Simulation summary

PBEsol + Kubo-Greenwood predicts that Cl randomly substituted for Si in nickel silicide NiSi in Pnma (mean over directions with stationary atoms, defect-to-lattice-site ratio 6.2:100, or 12% of the silicon positions) has a residual resistivity of 136 μΩ cm and a residual resistivity per defect concentration of 22 μΩ cm per % of sites.
PBEsol + Kubo-Greenwood gives Re randomly substituted for Cu in Cu in Fm-3m (12.0 defects per 100 lattice sites, static lattice, directionally averaged) a residual resistivity of 145 μΩ cm and a residual resistivity per defect concentration of 12 μΩ cm per % of sites.
LDA + Kubo-Greenwood on PBEsol geometries gives Ga randomly substituted for Ta in Ta in Im-3m (3.0 defects per 100 lattice sites, static lattice, directionally averaged) a residual resistivity of 16.4 μΩ cm and a residual resistivity per defect concentration of 5.5 μΩ cm per % of sites.
LDA + Kubo-Greenwood on PBEsol geometries predicts that Re randomly substituted for Mo in Mo in Im-3m (25.0 defects per 100 lattice sites, static lattice, directionally averaged) (remark: spin-orbit coupling, which is left out, would probably raise it) has a residual resistivity of 5.2 μΩ cm and a residual resistivity per defect concentration of 0.21 μΩ cm per % of sites.
LDA + Kubo-Greenwood on PBEsol geometries gives randomly placed Ni vacancies in Ni3Al in Pm-3m (5.8 per 100 lattice sites, or 8% of the Ni sites, begun with parallel moments, atoms at rest, averaged over directions, two spin channels in parallel) (remark: spin mixing could raise it; spin-orbit coupling, which is left out, would probably raise it; any ferromagnetism of this host is weak, and may not be real) a residual resistivity of 37.9 μΩ cm and a residual resistivity per defect concentration of 6.6 μΩ cm per % of sites.
r2SCAN + Kubo-Greenwood on PBEsol geometries gives Ta randomly substituted for Al in intermetallic CuAl2 in I4/mcm (mean over directions with stationary atoms, defect-to-lattice-site ratio 11.9:100, or 18% of the aluminum positions) a residual resistivity of 122 μΩ cm and a residual resistivity per defect concentration of 10 μΩ cm per % of sites.
r2SCAN + Kubo-Greenwood on PBEsol geometries gives W randomly substituted for Ti in titanium silicide TiSi2 in Fddd (mean over directions with stationary atoms, defect-to-lattice-site ratio 11.9:100, or 36% of the titanium positions) a residual resistivity of 85.2 μΩ cm and a residual resistivity per defect concentration of 7.2 μΩ cm per % of sites.
PBEsol + Kubo-Greenwood predicts that randomly placed Ta atoms on W sites in WC in P-6m2 (11.8 per 100 lattice sites, or 24% of the W sites, atoms at rest, averaged over directions) has a residual resistivity of 26.9 μΩ cm and a residual resistivity per defect concentration of 2.3 μΩ cm per % of sites.
LDA + Kubo-Greenwood on PBEsol geometries gives amorphous Ta45N30O25 (melt-quenched, atoms at rest) (remark: the same calculation in r2SCAN missed its lab check on glasses; the true value may be far higher, owing to localization; a learned potential made the glass) a residual resistivity of 494 μΩ cm.